According to PBE0-D3(BJ)/SMD//B3LYP-D4, the aqueous cleavage of the Si-Si bond of Si(OSiH3)(SiH3)(OH)-SiH3 (a cluster model of silicon with oxygen) by HF (extra explicit waters: 3, etchant: 1 M, mechanism: associative) (remark: this method missed its lab check; in ωB97M-V/SMD it lies below a neighboring minimum, so is no barrier from that side) has a ΔG(separated reactants → TS1) for Si-F formation with 2 H transfers at 25 °C of 48.0 kJ mol⁻¹. According to PBE0-D3(BJ)/SMD//B3LYP-D4, the aqueous cleavage of the Si-Si bond of Si(SiH3)F2-SiH3 (a cluster model of silicon) by F⁻ (3 further explicit waters, etchant at 1 mol/L, associative path) (remark: this method missed its lab check; no saddle was found, so a constrained structure stands in for it; in ωB97M-V/SMD it lies below a neighboring minimum, so is no barrier from that side) has a ΔG of TS1 for Si-F bond formation at 25 °C with respect to the separate reactants of 32.2 kJ mol⁻¹.